First-principles data

freestanding WSi2N4 monolayer with one inner N atom replaced by Si | HSE | most stable charge with Fermi level in mid gap: -1 e | highest stable charge: 0.00 e | lowest stable charge: -1 e
aqueous cleavage of the Si-N bond of Si(SiH3)(NH2)2-NHSiH3 (a cluster model of silicon-rich nitride) by OH⁻, associative pathway, 3 additional explicit waters, etchant concentration 1 mol/L | ωB97M-V/C-PCM//B3LYP-D4 (remark: this method missed its lab check; the change with temperature is unreliable; ωB97M-V's Si-N barriers are far below those from measured etch rates) | log10 of the Eyring rate per bond in s⁻¹ (80 °C, 1 mol/L of etchant): 2.9
the gas-phase dissociative ionization e⁻ + MoCl5(NHMe2) → MoCl4(NHMe2)⁺ + Cl + 2 e⁻ | ωB97M-V//ωB97X-D3(BJ) (remark: not checked against measurements) | thermochemical threshold energy at 0 K: 9.96 eV
the gas-phase dissociative electron attachment e⁻ + SiEt(OMe)3 → SiEt(OMe)2 + OCH3⁻ | ωB97M-V//ωB97X-D3(BJ) (remark: not checked against measurements) | thermochemical threshold energy at 0 K: 3.80 eV
Cr adatom on a free-standing 1H-WS2 monolayer containing a single top-layer S vacancy, at the top of the penetration barrier | r2SCAN+rVV10 | deformation energy of the sheet: 5.13 eV
elementary step SiH4* + * → SiH3* + H* on Mo3Si(110) with Si termination | optB88-vdW//rev-vdW-DF2 (remark: the same calculation in rev-vdW-DF2 missed its lab check; the top lies below the separated reactants or products) | activation barrier from the adsorbed reactant: 0.21 eV | energy of the transition state relative to the gas-phase reactant: -1.05 eV
the reaction Co(CO)4* → Co(CO)3* + CO* on Co/Si-terminated CoSi(100) | rev-vdW-DF2 (remark: this method missed its lab check; it probably has a faster way to split; no saddle was found on the path; a reactant or product has no intact minimum) | energy of the proposed path's top relative to the gas-phase reactant: -2.81 eV
bare a-HfO2 slab, ligand transfer O* + TiF4 → O-TiF3* + F*, which hands F to a top Hf atom (originally bonded to 5 O), 1.19 nm² slab cell | transition-state theory on rev-vdW-DF2//r2SCAN+rVV10 (remark: not checked against measurements; a higher saddle may lie on the way; a ligand has nearly transferred in the adsorbed state; one patch of a glass that a learned potential made) | log10 of the rate constant of crossing the barrier in s⁻¹ (from the adsorbed state, 150 °C): 2.1 | log10 of the rate constant of crossing the barrier in s⁻¹ (from the adsorbed state, 250 °C): 4.1 | log10 of the rate constant of crossing the barrier in s⁻¹ (from the adsorbed state, 350 °C): 5.5
GaN(11-20) clean surface, reaction InCH3(g) → InCH3* (adsorption of a growth species), in-plane supercell area 1.14 nm² | r2SCAN+rVV10 (remark: not checked against measurements; includes a rearrangement of the surface) | adsorption energy (negative if bound): -2.48 eV
clean MgO(100) surface, surface Mg atom (bonded to 5 O, and to O of the adsorbate; 0.1 Å above the adsorbate-free surface's top heavy atom; one of 2 alike) beside reacted acetic acid (split into C2H3O2 (on Mg) and H (on O)), 0.71 nm⁻² coverage | PBEsol ΔSCF on r2SCAN+rVV10 geometries (remark: its calibration, in a metal, may not carry over; other products may be lower) | core-level Mg 2p3/2 binding energy (from the vacuum level of the adsorbate-free surface, calibrated to one measured line): 53.65 eV
single Nb atom on freestanding monolayer h-BN with one B vacancy | RPBE on r2SCAN+rVV10 geometries (remark: the same calculation in r2SCAN+rVV10 missed its lab check) | binding energy (at its deepest site, against the free atom, positive if bound): 10.27 eV | energy relative to the free atom (at the transition state for passing through): -8.69 eV | energy relative to an adatom on the pristine sheet (at its deepest site): -9.81 eV | energy relative to an adatom on the pristine sheet (at the transition state for passing through): -8.22 eV
Hf in place of one Rh atom 3.3 Å below the Si-terminated MnP-type RhSi(011) surface, axes b < a < c | BEEF-vdW on rescaled rev-vdW-DF2 geometries (remark: the same calculation in rev-vdW-DF2 missed its lab check on pure metals) | substitution energy (Hf taken from solid Hf, Rh returned to solid Rh): 1.13 eV
a free-standing (100) film of 5 cation layers cut from non-polar orthorhombic (Pbcn) Hf0.5Zr0.5O2, indexed on a 4.9 × 5.7 × 5.2 Å cell, Hf and Zr in alternate planes, bare | r2SCAN+rVV10 (remark: not checked against measurements) | spacing between cation layers 1 and 2 (counted from the surface, mean of both faces): 2.452 Å | spacing between cation layers 2 and 3 (counted from the surface, mean of both faces): 2.481 Å
an adlayer of N(CH3)2 on Al/Co-terminated CoAl(110), 0.91 nm² cell | r2SCAN+rVV10//rev-vdW-DF2 (remark: not checked against measurements; the slab's lower magnetic state isn't used) | mean formation energy per adsorbate (1.1 per nm², against CH4(g), NH3(g) and H2(g)): 1.28 eV | mean formation energy per adsorbate (2.2 per nm², against CH4(g), NH3(g) and H2(g)): 1.26 eV | mean formation energy per adsorbate (3.3 per nm², against CH4(g), NH3(g) and H2(g)): 1.33 eV | mean formation energy per adsorbate (4.4 per nm², against CH4(g), NH3(g) and H2(g)): 1.32 eV
reaction 9 AlH3(N(CH3)3)(g) + 2 Co(CO)3(NO)(g) → Co2Al9(s) + 9 N(CH3)3(g) + 6 CO(g) + 23/2 H2(g) + N2(g) + 2 H2O(g) | ωB97M-V with measured sublimation enthalpies and rev-vdW-DF2's formation energy of the solid (remark: this method missed its lab check) | reaction enthalpy at 298 K: -7.94 eV
N dangling bond (backed by three Ga) with added H near the interface of SiO2 on the polar faces of GaN, 1.1 Å deep in GaN, interface 2, N-face (000-1) GaN/SiO2 | HSE (remark: one site in one model; a lower structure may be missing; not checked against measurements) | binding energy (positive if bound) relative to interstitial H 4.8 Å into the GaN (Fermi level at the VBM of GaN): 1.73 eV | binding energy (positive if bound) relative to interstitial H 4.8 Å into the GaN (Fermi level at mid-gap of GaN): 3.33 eV | binding energy (positive if bound) relative to interstitial H 4.8 Å into the GaN (Fermi level at the CBM of GaN): 2.80 eV